Computed values

a-Ta2O5 slab with 4.7 surface OH per nm², bis(tert-butylimido)bis(dimethylamido)molybdenum adsorbed, surface cell area 1.27 nm² by r2SCAN+rVV10 (remark: a lower, reacted state exists; crowded by its periodic images; one patch of a glass that a learned potential made; the slab has a lower form) => shortest nitrogen–tantalum distance, from the molecule to the surface 2.17 Å, shortest molybdenum–oxygen distance, from the molecule to the surface 2.21 Å, percentage elongation of the most stretched Mo-N bond of the adsorbate 15 %, adsorbate net charge from Bader analysis 0.18 e